First-principles data

compound, space group, case, functional, remark, result
"OH-terminated amorphous SiO2 (restructured, HCl uptake of 2.8 molecules nm⁻²)", -, 1.45 nm² surface cell, r2SCAN+rVV10, "a rebuilt layer, which a real surface needn't reach; one patch of a glass that a learned potential made", "mean Bader charge on the unmodified surface, lifted O bonded to 2 added H -1.45 e; post-modification mean Bader charge, lifted surface O bonded to 2 added H -1.23 e"
InAu2Sc, Fm-3m, -, PBEsol + Boltzmann transport with electron-phonon scattering, the same calculation in r2SCAN missed its lab check; the phonons aren't converged, "intrinsic (phonon-limited) resistivity ρ at 295 K 23.6 μΩ-cm; electron mean free path at 295 K, ρλ/ρph 4.69 nm"
a free-standing (112) film of 8 cation layers cut from tetragonal (P42/nmc) Hf0.5Zr0.5O2, -, "indexed on a 3.6 × 3.6 × 5.2 Å cell, Hf and Zr in alternate planes, 1×2 cell, bare", r2SCAN+rVV10, "not checked against measurements; the film left that phase as it relaxed, and what it became depends on the search", "mean interplanar spacing of cation planes 1 and 2 over both film surfaces, indexed from each surface inwards 1.303 Å; mean interplanar spacing of cation planes 2 and 3 over both film surfaces, indexed from each surface inwards 2.224 Å; mean interplanar spacing of cation planes 3 and 4 over both film surfaces, indexed from each surface inwards 1.490 Å; mean interplanar spacing of cation planes 4 and 5 over both film surfaces, indexed from each surface inwards 2.128 Å"
"InGaZnO4 (amorphous, bare surface)", -, "F atom (bonded to C; one of 2 alike) of intact adsorbed CF2, adsorbed at a surface density of 0.86 × 10¹⁴ per cm²", r2SCAN ΔSCF on r2SCAN+rVV10 geometries, "not checked against measurements; one small patch, and a learned potential made the glass; at best metastable, as a reacted form is lower; a bond of the surface opens", F 1s binding energy minus that of F bonded to C in gaseous CF2 -4.18 eV; initial-state contribution to the F 1s core-level shift relative to F bonded to C in gas-phase CF2 -2.12 eV; final-state contribution to the F 1s core-level shift relative to F bonded to C in gas-phase CF2 -2.06 eV
alpha-aluminum(III) oxide, R-3c, "nitrogen at an interstitial site (N_i), charge 0, spin 1/2, about C1 symmetry, nucleus: Al with 5 O at 1.83 to 2.08 Å and 1 N at 1.92 Å, 1.92 Å from the atom with the most spin", DD-PBE0 on HSE06 geometries, -, ²⁷Al CQ -9.32 MHz; local spin population from Voronoi analysis -0.003 electrons
RhCl(PF3) adsorbate on Rh(111), -, -, RPBE//rev-vdW-DF2, the same calculation in rev-vdW-DF2 missed its lab check, "formation energy (reference states: Rh(s), HCl(g), HF(g), PH3(g), H2(g)) -1.84 eV"
bond-breaking step that turns adsorbed CH2CCCHCHCH into adsorbed CH2CCCHCHC plus hydrogen adatom on Al/Ir-terminated IrAl(110), -, -, optB88-vdW//rev-vdW-DF2, not checked against measurements, ΔE_rxn (species adsorbed separately) -0.02 eV
iridium, Fm-3m, "kink in the B step (close-packed, with a triangular microfacet) on the (111) surface, averaged over iridium atoms having 9 neighbors within a 3.25 Å radius, from high-index (9 11 5) without reconstruction, 6.8 Å between kinks, terraces of width 7.8 Å", DFT (PBEsol), -, atomic shift from the bulk-truncated position perpendicular to the vicinal plane (positive toward the vacuum) -0.06 Å; mean signed deviation of bond lengths from their bulk values -1.2 %; centre of gravity of the occupied d states referenced to the Fermi energy -3.27 eV
In3AlAs4, P-43m, "interstitial C, an ordered alloy", DD-RSH-CAM, -, "shortest C–As bond length, q = +2 1.88 Å; shortest C–As bond length, q = 0 1.84 Å"
Al3Sc, Pm-3m, "Ga on Sc's site at the coherent twin boundary on (111), a mirror twin", RPBE on rescaled r2SCAN geometries (VASP), not checked against measurements, segregation energy at the site closest to the fault plane (negative = bound) -0.092 eV; segregation energy at the lowest-energy site near the fault (negative = bound) -0.159 eV
"Zr(NMe2)4 adsorbed on chlorinated monoclinic HfO2(-111), with 2.3 terminal Cl and 6.9 bridging Cl per nm²", -, associative (non-dissociative) adsorption at 0.76 nm⁻², r2SCAN+rVV10, -, shortest nonbonded Zr···Cl distance between adsorbate Zr and surface Cl 4.14 Å; largest Zr-N bond length change upon adsorption 0.012 Å; largest C-N bond length change upon adsorption -0.010 Å
clean Mo(110) surface, -, "C atom (in C4H10Ga; bonded to 2 H, C and Ga, and to Mo of the surface) of reacted GaEt3 (split into C4H10Ga (on Mo) and C2H5 (on Mo)), adsorbed at a surface density of 0.89 × 10¹⁴ per cm²", RPBE ΔSCF on r2SCAN+rVV10 geometries, "its lab check passed, but had no case like this; other products may be lower", "C 1s BE (vs. EF, one-point calibration to experiment) 283.74 eV"
an extra Mo atom in amorphous WSi2, -, "relaxed from the largest voids, mean over sites", RPBE on r2SCAN geometries, the same calculation in r2SCAN missed its lab check; a learned potential made the glass; single hops understate the barrier to diffusion, lowest single-hop migration barrier 1.13 eV; saddle-point solution energy of the lowest-barrier hop vs. bulk Mo 0.80 eV
In + Lu system (two neutral atoms in free space), -, in the lowest electronic state located, scalar-relativistic r2SCAN, -, relative energy E_rel of the second-lowest vs. the lowest electronic configuration found at 0.9 Å 0.64 eV; relative energy E_rel of the second-lowest vs. the lowest electronic configuration found at 1 Å 0.35 eV; relative energy E_rel of the second-lowest vs. the lowest electronic configuration found at 1.1 Å 0.13 eV; relative energy E_rel of the second-lowest vs. the lowest electronic configuration found at 1.2 Å 0.34 eV; relative energy E_rel of the second-lowest vs. the lowest electronic configuration found at 1.3 Å 0.33 eV; relative energy E_rel of the second-lowest vs. the lowest electronic configuration found at 1.4 Å 0.16 eV
TiSi2, Cmcm, O migration by the interstitial mechanism, r2SCAN+rVV10 on rescaled r2SCAN geometries, not checked against measurements; reaching this path from the most stable site may cost more, classical energy barrier to three-dimensional migration (no ZPE) 1.12 eV; migration energy Em for three-dimensional diffusion including r2SCAN ZPE 1.10 eV
wurtzite GaN with B on 16.7% of the cation sites, -, "(0001) film at +3% biaxial strain, one quasi-random Ga40B8N48 cell, uniform polarization reversal through the layered hexagonal structure", DFT (PBEsol), not checked against measurements, switching barrier Eb 360.6 meV per formula unit; total energy change on polarization reversal with the dopant configuration frozen 5.0 meV per formula unit
random zinc-blende Ga0.5Al0.5P alloy, -, -, r2SCAN meta-GGA, -, mean Bader charge on gallium atoms 0.93 e; mean Bader charge on aluminum atoms 2.21 e; mean Bader charge on phosphorus atoms -1.57 e
Al(C2H5)3 on Al-terminated theta-phase CuAl2(001) with a preadsorbed C2H5 density of 6.2 × 10¹⁴ cm⁻², -, surface cell area 1.46 nm², r2SCAN+rVV10//rev-vdW-DF2, the same calculation in rev-vdW-DF2 missed its lab check on clean surfaces; the surface itself rearranges; it binds differently on the clean surface, adsorption energy penalty vs. the clean surface (positive = weaker binding) 0.69 eV
gas-phase reaction Al(CH3)3 + Si(NH2)(OSiH3)3 → Al(CH3)2(NH2) + Si(CH3)(OSiH3)3, -, second reactant: a molecular model of an amino group on oxide; surface modeled: silicon oxynitride, PBE0-D3(BJ)//ωB97X-D3(BJ), not checked against measurements, "enthalpy of activation at 298 K (singlet pathway, from separated reactants) 11.8 kJ mol⁻¹"
elementary step Al(CH3)2BrCl* + * → Al(CH3)BrCl* + CH3* on Al-terminated Al3Ta(110), -, -, harmonic transition-state theory on optB88-vdW//rev-vdW-DF2, "the same calculation in rev-vdW-DF2 missed its lab check on barriers; only an estimate, as no saddle converged", log10 of the forward rate coefficient in s⁻¹ at 200 °C 1.3; log10 of the forward rate coefficient in s⁻¹ at 300 °C 3.1; log10 of the forward rate coefficient in s⁻¹ at 400 °C 4.4; log10 of the backward rate constant in site⁻¹ s⁻¹ at 300 °C and unit coverages -0.3
dissociative electron attachment to gas-phase RhCl2 yielding RhCl⁻ + Cl, -, -, ωB97M-V//ωB97X-D3(BJ), not checked against measurements; spin-contaminated, "Eth (thermochemical, 0 K) 1.55 eV"
gas-phase reaction [AlMe2Br]2 → 2 AlMe2Br, -, -, ωB97M-V//PBE0-D3(BJ), -, enthalpy of dissociation at 298 K 121.7 kJ mol⁻¹; Gibbs free energy change of the reaction at 298 K and 1 bar 65 kJ mol⁻¹; Gibbs free energy change of the reaction at 500 K and 1 bar 27 kJ mol⁻¹; Gibbs free energy change of the reaction at 700 K and 1 bar -10 kJ mol⁻¹
Σ7 (321)[-111] symmetric tilt grain boundary in rock-salt ZrN, -, -, LAK + Landauer transport, the same calculation in r2SCAN missed its lab check on pure metals' clean boundaries, RA product 1.18 fΩ m²; electron reflection coefficient R (mean) 57.2 %; ballistic Landauer conductance per unit area 0.4859 ×10¹⁵ S/m²
non-crystalline Si3N4 with 4.3 surface NH2 and 4.3 surface NH per square nanometer, -, "reaction CoCp(CO)2 → CoC7H5O2* (in which the surface's Si-N bond parts; CoCp(CO)2 = dicarbonyl(cyclopentadienyl)cobalt), A = 1.16 nm², P = 10 Pa", transition-state theory on optB88-vdW//r2SCAN+rVV10, r2SCAN+rVV10 missed its lab check on sticking probabilities; its edge-sharing tetrahedra may be unusually reactive; one patch of a glass that a learned potential made; the slab has a lower form; with estimated vibrations, "lg(k/s⁻¹) for the reaction starting from the adsorbed state, 250 °C -3.5"
"hydroxylated monoclinic ZrO2(-111), with 4.5 bridging OH per nm²", -, "reaction [C6H5N]H* + HfCl4 → [C6H5N]HfCl3* + HCl at a full inhibitor layer of aniline (bound by aniline + OH* → C6H6N* + H2O; 2.3 per nm²), 1.33 nm² cell, gas at 10 Pa", transition-state theory on r2SCAN+rVV10, "not checked against measurements; a higher saddle may lie on the way; from a constrained structure, not a true saddle; the true top may be higher; with estimated vibrations", "log10 of the first-order pre-exponential factor for reaction of the adsorbed species in s⁻¹ at 250 °C 13.1; lg(k/s⁻¹) for the reaction starting from the adsorbed state, 250 °C 2.5"
otherwise clean Ge(001)-(2×1) surface, -, "reaction GeH3* → GeH2* + H* (decomposition of an adsorbed fragment; the group's H moves to a surface Ge atom that is bonded to its site, and its Ge atom bonds to a surface Ge atom that is bonded to its site) at neighbouring atoms of two dimers in one row (Ge-GeH3 and Ge-H), 2.56 nm² surface cell", r2SCAN+rVV10, -, ZPE contribution to the activation energy -0.05 eV
Sb adatom on Cu(100), -, -, transition-state theory on PBEsol with r2SCAN+rVV10's prefactor, the same calculation in r2SCAN+rVV10 missed its lab check on barriers, per-path rate constant for hopping in the lowest-barrier direction at 25 °C 4.6 s⁻¹; per-path rate constant for hopping in the lowest-barrier direction at 100 °C 1100 s⁻¹; per-path rate constant for hopping in the lowest-barrier direction at 250 °C 520000 s⁻¹; per-path rate constant for hopping in the lowest-barrier direction at 400 °C 1.6e+07 s⁻¹
aqueous-phase scission of the gallium–antimony bond in GaCl2(H2O)-SbH2 (a molecular model for GaSb) by the OH⁻ ion, -, "3 additional explicit water molecules, 1 M etchant, hydrolysis", PBE0-D3(BJ)/SMD//B3LYP-D4, "this method missed its lab check; the metal has fewer neighbors than in many solids, so may react far more easily than its film; the metal may hold too few waters; ωB97M-V's barriers on metals are below measured ones", "ΔG‡(25 °C, largest rise from reactants or any earlier minimum) 169.6 kJ mol⁻¹; log10 of the pseudo-first-order Eyring rate constant per bond in s⁻¹ at 25 °C and 1 mol/L etchant -16.9"
amorphous indium zinc oxide with an atomic In:Zn ratio of 1:2, -, "O atom (bonded to 2 In and 2 Zn; 3.01 Å from the defect) at interstitial H (charge +1; as a hydroxyl; nearest metals Zn at 2.4 Å, Zn at 2.6 Å, Zn at 2.6 Å, Zn at 2.6 Å and Zn at 2.7 Å)", r2SCAN meta-GGA, such values missed their lab check; a learned potential made the glass; the structure isn't a minimum in HSE06, nuclear quadrupole coupling constant C_Q of ¹⁷O -3.27 MHz; ηQ 0.79
Si(100) (2×1) reconstructed surface with every dimer atom capped by one H, -, "reaction Si-H* + Ru(PhEt)(Et-chd) → Si-Ru(PhEt)(Et-chd·H)* (Ru(PhEt)(Et-chd) = (1-ethyl-1,4-cyclohexadiene)(ethylbenzene)ruthenium), 1.18 nm² supercell", HSE06-D3(BJ)//r2SCAN+rVV10, not checked against measurements, reaction energy to the adsorbed products relative to the separated reactants (annealed surface) -1.09 eV
Cu4BaAs2, R-3m, structure optimized with r2SCAN, r2SCAN+SOC + Boltzmann transport with a constant relaxation time, the same calculation in r2SCAN missed its lab check on Hall coefficients for a constant mean free path, "ordinary RH at 295 K (H ∥ a, low-field limit, negative if electron-like) -11.4 ×10⁻¹⁰ m³/C; ordinary weak-field Hall coefficient at 295 K with the field along the c axis (negative for electron-like carriers) 3.19 ×10⁻¹⁰ m³/C; ordinary RH at 295 K (low-field limit, directional average, negative if electron-like) -6.54 ×10⁻¹⁰ m³/C"
the reaction cyclo[C(CHCH2)CHCHCHCH]* → cyclo[C(CHCH)CHCHCHCH]* + H* on Ru(0001), -, -, optB88-vdW//rev-vdW-DF2, the same calculation in rev-vdW-DF2 missed its lab check, "intrinsic activation energy of the surface step, from the adsorbed reactant 0.49 eV"